1. Ir<sub>5</sub>Ge<sub>7</sub> in I4mm: DFT-r2SCAN bulk modulus B 188 GPa
2. Mo<sub>3</sub>S<sub>3</sub>I in R-3: r2SCAN+rVV10 net magnetization 0.0 μB per atom
3. AgCdInS<sub>3</sub> in Cm: DFT-HSE06 calculated minimum vertical gap between the valence and conduction bands 1.24 eV, calculated E<sub>g</sub>^SOC 1.23 eV
4. antiperovskite Y<sub>3</sub>TlC in Pm-3m: r2SCAN+rVV10 bulk modulus B 85 GPa
5. Y<sub>2</sub>CoNi<sub>5</sub> in R3m: DFT-r2SCAN (remark: the magnetic order is undecided) net magnetization 0.3 μB per atom
6. CaCuGe2O6 in C2/c, (010) surface: DFT-r2SCAN r2SCAN E<sub>ads</sub>(H<sub>2</sub>, molecular) -0.14 eV
7. NaCuIn<sub>4</sub> in Cmcm: DFT-r2SCAN bulk modulus B 46 GPa
8. Cu2HgGeTe2Se2 in C2: HSEsol formation energy -0.3 eV atom⁻¹
9. Na<sub>5</sub>YO<sub>4</sub> in Immm: DFT-r2SCAN modulus of elasticity in shear 39 GPa, modulus of elasticity 97 GPa
10. (10-12) Zr<sub>2</sub>Fe<sub>3</sub>Ge surface in P6<sub>3</sub>/mmc: DFT-r2SCAN E<sub>surf</sub> 2.2 J m⁻²
11. AgPb16Zr12Ti3O48 in P1: DFT-r2SCAN (remark: the magnetic order is undecided) site magnetic moment (max.) 0.44 Bohr magnetons, saturation magnetization 0.01 T, energy gain of the FM state over the most stable alternative spin configuration 0.0 meV per magnetic atom
12. Ba<sub>3</sub>MgTa<sub>2</sub>O<sub>9</sub> in P6<sub>3</sub>/mmc: DFT-HSE06 calculated minimum vertical gap between the valence and conduction bands 5.13 eV